Calculated properties

Formula	System	Theory	Remark	Atoms-in-molecules (AIM) charge on N with the core vacancy present and its charge counted [e]
adsorbate-free β-Si₃N₄(0001)	surface N atom (bonded to N and 2 Si; 0.1 Å below the adsorbate-free surface's top heavy atom) beside reacted O3 (split into O (on Si) and O2 (on N and Si)), coverage 0.67 per nm²	r2SCAN on r2SCAN+rVV10 geometries	the surface is metastable, as it has a lower form; other products may be lower; less sure, as electrons probably drifted into a level that the hole pulls down	-1.02